First-principles data

Calculations on a surface F atom (bonded to Si; level with the surface's top heavy atom; one of 7 alike) of α-quartz SiO2(0001) with 9.7 F per nm² with r2SCAN on r2SCAN+rVV10 geometries yield a Bader atomic charge q(F) in the electronic ground state of -0.82 e and a Bader charge of F with the core hole (hole charge included) of 0.02 e.